Pd2LaMgGe2 (P-3m1) by TM → density of states within about 0.2 eV of the Fermi level 0.545 states/eV per atom
orthorhombic Cu2GeSe3 (Imm2), -0.5% biaxial strain in the (001) plane by BEEF-vdW → density of states within about 0.2 eV of the Fermi level 0.176 states/eV per atom, energy relative to the unstrained cell 0.249 meV/atom, mean in-plane stress, positive in tension -0.324 GPa
CuNiZn2 (P4/mmm) by HSE03 → density of states within about 0.2 eV of the Fermi level 0.351 states/eV per atom, mean Fermi velocity 8.014 10⁵ m/s
Sc3Zn2Ga (P4/mmm) by LDA → density of states within about 0.2 eV of the Fermi level 0.853 states/eV per atom
Co2ZrAs2 (I4/mmm), on the lattice of ZrCo2P2 by PBEsol → density of states within about 0.2 eV of the Fermi level 0.486 states/eV per atom, spin polarisation near the Fermi level -6.52 %, largest spin moment on one atom 0.477 μB
W4MoZr (F-43m) by PBEsol → density of states within about 0.2 eV of the Fermi level 1.166 states/eV per atom, shear modulus (Hill average) 77.18 GPa, Young's modulus (Hill average) 209.9 GPa, elastic constant C11 328.8 GPa, elastic constant C12 210.0 GPa, elastic constant C44 91.92 GPa
SnZnSr (P63/mmc) by r2SCAN → density of states within about 0.2 eV of the Fermi level 0.229 states/eV per atom
As3O4I (P4/mmm) by OFR2 → density of states within about 0.2 eV of the Fermi level 0.043 states/eV per atom